DFT results

We ran PBE on the N₄PSc₅(001) surface (#87) (9.5-Å-thick slab) and found that its WF is 4.05 eV.
When a Ga_Sn center in HfS₂SnTe₂ (#156) (1-in-4 doping, with -0.5% equibiaxial strain parallel to (0001)) is calculated with PBE+D3(BJ), the substitution energy is -0.25 eV.